Simulation summary

## CaTeO4 (P2/c)
r²SCAN results
D_calc: 4.89 g cm⁻³
formation energy ΔEcp relative to the most competing phases: 32 meV per atom
E_coh: 4.55 eV per atom

## CsCuSe4 (P212121)
r2SCAN+rVV10 results
formation energy from the elements: -0.51 eV per atom

## Sn2CdBeP4 (I-4)
r²SCAN results
formation energy from the elements: -0.21 eV per atom

## CoV3(110) surface (Fm-3m), slab: large
r²SCAN results
DFT-r2SCAN adsorption energy of atomic fluorine: -2.196 eV

## Sc4BSe3 (R-3m)
r2SCAN+rVV10 results
remark: the magnetic order is undecided
magnetic moment: 0.01 μ_B/atom

## PdLaSi3 (I4mm)
r²SCAN results
K0: 112 GPa

## InZn5Ba5(0001) surface (P-6m2)
r²SCAN results
r²SCAN adsorption energy E_ads of molecularly adsorbed NH3: -0.58 eV

## Tb2NiSi (Amm2), (001) surface
the study of adsorption in the RPA (on RPBE's orbitals and structures) results
RPA energy of atop CO relative to its most stable non-atop site: 0.30 eV

## ScSbS3 (P21/m), Mg interstitial
the study of a defect in HSE06 (with r2SCAN+rVV10's lattice and size correction) results
donor level below the CBM (HSE06): 0.55 eV
deepest defect energy level above the VBM or below the CBM, whichever is closer (DFT-HSE06): 0.55 eV

## Co5TiSc2B2 (P4/mbm)
GGA-PBEsol results
formation energy from the elements: -0.61 eV per atom

## Ni2LaAs2(101) surface (P4/nmm), non-spin-polarized
r²SCAN results
vacuum work function: 2.93 eV

## TiPb9O11 (P4)
HSE06+D3 results
average volume per atom: 17.6 Å³/atom

## CdLi2Sb(331) surface (Fm-3m)
r2SCAN+rVV10 results
remark: perhaps lowered by a distortion
surface energy γ: 0.60 J/m^2

## NbRbOI4(20-1) surface (C2)
r²SCAN results
surface energy γ: 0.12 J/m^2

## SnAl2Au2 (P-3m1)
r²SCAN results
D_calc: 9.21 g cm⁻³
formation energy ΔEcp relative to the most competing phases: 117 meV per atom
E_coh: 3.66 eV per atom
density of states at the Fermi level: 0.38 per eV per atom

## ZnIr5Mg2B2(110) surface (P4/mbm)
r²SCAN results
vacuum work function: 4.40 eV